DFT results

Within AK13, the neutral point defect Cu_i in Al1 Cr3 Se8 Zn2 (R-3m) (28-atom host supercell) is found to have a total spin magnetic moment of the cell of 19 μ_B and a largest local spin magnetic moment μ_spin of 3.397 μ_B.

The neutral point defect V_As (site 1 of 6) in Al4 As6 Ga1 In1 (Cm) (36-atom host supercell) was studied in GGA-PBEsol (remark: doubtful), where its total spin magnetic moment of the cell equals 0.443 μ_B and its largest local spin magnetic moment μ_spin equals 0.051 μ_B.